Calculated properties

| crystal | symmetry | case | theory | remark | result |
|---|---|---|---|---|---|
| Ti₂PbO₆ | C2/m, #12 | at 600 kelvin | r2SCAN | - | κph 3.2 W m-1 K-1; isotopically pure lattice thermal conductivity 3.2 W m-1 K-1; κ_lat (grain size 100 nm) 2.7 W m-1 K-1; lattice contribution to the thermal diffusivity 1.0 mm²/s; isochoric heat capacity Cv 3.18 MJ/(m³ K); heat-capacity-weighted anharmonic phonon linewidth as a percentage of frequency 6.8 |
| ZnCu₂SiSe₂S₂ | Fmm2, #42 | at 600 kelvin | r2SCAN | - | κph 2.6 W m-1 K-1; isotopically pure lattice thermal conductivity 2.6 W m-1 K-1; κ_lat (grain size 100 nm) 1.6 W m-1 K-1; lattice contribution to the thermal diffusivity 1.3 mm²/s; isochoric heat capacity Cv 2.07 MJ/(m³ K); heat-capacity-weighted anharmonic phonon linewidth as a percentage of frequency 5.5 |
| NiTi₂O₁₀P₂ | P2₁/c, #14 | at 600 kelvin | r2SCAN+U | - | κph 3.3 W m-1 K-1; isotopically pure lattice thermal conductivity 3.3 W m-1 K-1; κ_lat (grain size 100 nm) 2.8 W m-1 K-1; lattice contribution to the thermal diffusivity 1.0 mm²/s; isochoric heat capacity Cv 3.14 MJ/(m³ K); heat-capacity-weighted anharmonic phonon linewidth as a percentage of frequency 3.4 |
| SiPN3 | P21 | at 300 K | r2SCAN | - | κph 110 W m-1 K-1; isotopically pure lattice thermal conductivity 110 W m-1 K-1; κ_lat (grain size 100 nm) 36 W m-1 K-1; lattice contribution to the thermal diffusivity 58 mm²/s; isochoric heat capacity Cv 1.96 MJ/(m³ K); heat-capacity-weighted anharmonic phonon linewidth as a percentage of frequency 0.33 |
| CuGeON | Pmc2₁, #26 | at 600 kelvin | r2SCAN | - | κph 11 W m-1 K-1; isotopically pure lattice thermal conductivity 11 W m-1 K-1; κ_lat (grain size 100 nm) 7.0 W m-1 K-1; lattice contribution to the thermal diffusivity 3.8 mm²/s; isochoric heat capacity Cv 2.85 MJ/(m³ K); heat-capacity-weighted anharmonic phonon linewidth as a percentage of frequency 2.2 |
| CrMnSb₂O₈ | Cmmm, #65 | at 300 kelvin | r2SCAN+U | - | κph 28 W m-1 K-1; isotopically pure lattice thermal conductivity 28 W m-1 K-1; κ_lat (grain size 100 nm) 16 W m-1 K-1; lattice contribution to the thermal diffusivity 10 mm²/s; isochoric heat capacity Cv 2.71 MJ/(m³ K); heat-capacity-weighted anharmonic phonon linewidth as a percentage of frequency 0.91 |
| PtCr₃ | Pm3̄n, #223 | at 300 kelvin | r2SCAN | metallic, and in good metals electrons carry most of the heat; the lattice part leaves out scattering by electrons, so may be too high | κph 12 W m-1 K-1; isotopically pure lattice thermal conductivity 13 W m-1 K-1; κ_lat (grain size 100 nm) 7.7 W m-1 K-1; lattice contribution to the thermal diffusivity 4.4 mm²/s; isochoric heat capacity Cv 2.77 MJ/(m³ K); heat-capacity-weighted anharmonic phonon linewidth as a percentage of frequency 0.48 |
| FeKCl₃ | Pnma, #62 | at 300 kelvin | r2SCAN+U | - | a-axis phonon thermal conductivity κph 0.84 W m-1 K-1; κL along b 1.8 W m-1 K-1; lattice thermal conductivity along the c axis 0.73 W m-1 K-1 |
| SnSc₂FeO₆ | P1, #1 | at 600 kelvin | r2SCAN+U | - | a-axis phonon thermal conductivity κph 4.4 W m-1 K-1; κL along b 4.3 W m-1 K-1; lattice thermal conductivity along the c axis 4.1 W m-1 K-1 |
| ZnGeF₆ | R3̄, #148 | at 600 kelvin | r2SCAN | - | κph 2.9 W m-1 K-1; isotopically pure lattice thermal conductivity 2.9 W m-1 K-1; κ_lat (grain size 100 nm) 2.5 W m-1 K-1; lattice contribution to the thermal diffusivity 0.87 mm²/s; isochoric heat capacity Cv 3.31 MJ/(m³ K); heat-capacity-weighted anharmonic phonon linewidth as a percentage of frequency 6.5 |
| Cr₄MnAgSe₈ | F4̄3m, #216 | at 600 kelvin | r2SCAN | metallic, and in good metals electrons carry most of the heat; the lattice part leaves out scattering by electrons, so may be too high | κph 2.6 W m-1 K-1; isotopically pure lattice thermal conductivity 2.6 W m-1 K-1; κ_lat (grain size 100 nm) 1.7 W m-1 K-1; lattice contribution to the thermal diffusivity 1.4 mm²/s; isochoric heat capacity Cv 1.88 MJ/(m³ K); heat-capacity-weighted anharmonic phonon linewidth as a percentage of frequency 2.2 |
| MgCu₂SiSe₂S₂ | C2, #5 | at 600 kelvin | r2SCAN | - | κph 2.1 W m-1 K-1; isotopically pure lattice thermal conductivity 2.1 W m-1 K-1; κ_lat (grain size 100 nm) 1.3 W m-1 K-1; lattice contribution to the thermal diffusivity 1.0 mm²/s; isochoric heat capacity Cv 1.99 MJ/(m³ K); heat-capacity-weighted anharmonic phonon linewidth as a percentage of frequency 7.0 |